First-principles data

At the DFT-PBE level, SrCd2P2 in No. 164 shows a ΔE_f of -0.6 eV/atom.

At the DFT-PBEsol level, Pb3ZrSn2O9 in No. 8 shows a ΔE_f of -1.8 eV/atom.

According to DFT-r2SCAN, zirconium oxide in No. 137 (remark: doubtful: it includes the strain energy of another functional's geometry) has a ΔE_f of -3.8 eV/atom. As measured, ZrO2 (α, monoclinic, P21/c) has a formation enthalpy of -263.04 kcal/mol (single crystal, 298.15 K).

At the MACE-MPA-0+D3(BJ) (machine-learned potential) level, H4CdZnO4 in No. 10 shows a ΔE_f of -1.3 eV/atom.

According to r2SCAN+D3(BJ), In2AlAs3 in No. 6 (remark: doubtful: it includes the strain energy of another functional's geometry) has a ΔE_f of -0.4 eV/atom.

According to PET-OMat-S+D3(BJ) (machine-learned potential), ordered HgTe0.75Se0.25 in No. 215 has a ΔE_f of -0.1 eV/atom.

According to DFT (LDA), B20 RuGe in No. 198 (remark: doubtful: it includes the strain energy of another functional's geometry) has a ΔE_f of -0.3 eV/atom.

According to DFT (LDA), a two-dimensional structure of ordered InSe0.5S0.5 in No. 160 (number of layers: 1) (remark: doubtful: it includes the strain energy of another functional's geometry) has a ΔE_f of -0.5 eV/atom.